Simulation summary

SrScCuTe3 [P21/m], (010) surface, 6.3 Å film by r²SCAN → surface energy 0.64 J/m²
hexagonal GaO<sub>3</sub>Y [P6<sub>3</sub>cm] by GGA-PBEsol → formation energy -2.85 eV per atom
hexagonal CuMgP [P-62m], (10-10) facet, 16.3 Å thick film by BEEF-vdW → density of states within about 0.2 eV of the Fermi level 0.084 states/eV per atom
trigonal AgCo<sub>3</sub>Ir<sub>2</sub> [P3m1], (11-20) facet, 4.0 Å thick film by GGA-PBEsol → surface energy 2.57 J/m²
tetragonal BaRh<sub>4</sub>Sn<sub>6</sub> [I-42m], (001) facet, 9.6 Å thick film by vdW-DF3-opt2 → density of states within about 0.2 eV of the Fermi level 0.580 states/eV per atom
B2 MoW [Pm-3m], neutral Mo vacancy, 32-atom supercell by r²SCAN → density of states within about 0.4 eV of the Fermi level 0.473 states/eV per atom
tetragonal HfInScZn [P4mm], (110) facet, 4.5 Å thick film by optB88-vdW → work function 3.29 eV
UNi2P2 [I4/mmm] by GGA-PBEsol → lattice constant a 3.709 Å, lattice constant c 9.852 Å, density 10.23 g/cm³, mean distance to the nearest neighbour 2.377 Å, shortest distance between two atoms 2.252 Å